[GGA-PBEsol] La2Mn4RhB4 (space group Fmmm): average volume per atom = 12.9 A^3/atom
[r²SCAN] MgNi5, (010) film, about 11 Å thick, with Pt for the outermost Ni: average DOS within approximately ±0.2 eV of the Fermi level = 0.750 states/eV per atom, spin polarisation near the Fermi level = -49.82 %, largest local spin magnetic moment μ_spin = 0.682 μB
[HSE] Sr2IrBiO6 (space group P-1) (remark: not the ground state; doubtful): calculated energy band gap = 0.87 eV
[HISS] IrAl6Si2 (space group P31m), Pt incorporated on the Ir sublattice (Pt(Ir)), on 1 of 6 sublattice sites (remark: doubtful): average DOS within approximately ±0.4 eV of the Fermi level = 0.200 states/eV per atom
[HSEsol] (110) Sc3BiTe2 surface (space group I4/mmm), film 11.7 angstroms in thickness: calculated energy band gap = 0.00 eV
[r²SCAN] Hf4NbC4N (space group R-3m), Zr incorporated on the Hf sublattice (Zr(Hf)) (next to 6 C), on 1 of 16 sublattice sites: average DOS within approximately ±0.4 eV of the Fermi level = 0.215 states/eV per atom
[r²SCAN] CaCuBi, thin film exposing the (110) face, roughly 9 angstroms thick (remark: doubtful: the gap is so narrow that the bands may be crossed or inverted): calculated energy band gap = 0.14 eV
[HSE] Sn4Cd2Te5S (space group Cmmm): calculated energy band gap = 0.00 eV
[HSE] MgPt2Al (space group I4/mmm), (100) surface, 6.1 Å film: calculated energy band gap = 0.00 eV
[r²SCAN] (010) MgZn2S3 surface (space group Imm2), film 17.4 angstroms in thickness: ionization potential (IP) = 6.71 eV
[r2SCAN+SOC] Zr2PbC (space group P63/mmc), neutral Zr-on-Pb antisite, 32-atom cell, from the pure elements (remark: doubtful: it includes the strain energy of another functional's geometry): formation enthalpy = 1.49 eV
[HSE] (110) ordered InAs0.4Sb0.6 surface (space group C2/m), film 7.8 angstroms in thickness (remark: doubtful): workfunction = 4.37 eV
[r²SCAN] La2OS2 (space group Ibam), P incorporated on the O sublattice (P(O)), on 1 of 6 sublattice sites: ΔE_sub = 7.16 eV
[GGA-PBEsol] Ti3MnFe2 (space group P4/mmm): average DOS within approximately ±0.4 eV of the Fermi level = 0.649 states/eV per atom, spin polarisation near the Fermi level = -18.08 %, largest local spin magnetic moment μ_spin = 0.504 μB
[r²SCAN] Sr3MgO (space group Pm-3m): cell parameter a = 5.313 Å
[rVV10] VPt4SSe9 (space group P3m1), Sb incorporated on the Se sublattice (Sb(Se)) (site 8 of 9), on 1 of 27 sublattice sites (remark: doubtful: the cells may differ in a second way, such as a distortion that only some of them made, so their differences needn't come from the stated change): ΔE_sub = 0.46 eV